Task: estimate the LDA result for NiTlS in I4_1/a, tetragonal.
Answer: formation energy -0.33 eV per atom

Q: What does r²SCAN give for AcAs5 in P2_1/m, monoclinic?
A: The formation energy is -0.61 eV per atom.